Simulation summary

At the hybrid DFT (HSE06) level, TaP [I4_1md] (under biaxial strain of +1.6% in the (001) plane) shows an energy relative to the unstrained structure of 10.40 meV atom⁻¹ and a ⟨σ_∥⟩ (tension positive) of 6.596 GPa.
According to DFT (r2SCAN), RuNi2Cu [P-6m2] (under biaxial strain of +0.5% in the (11-20) plane) has a V/N of 11.7 A^3/atom.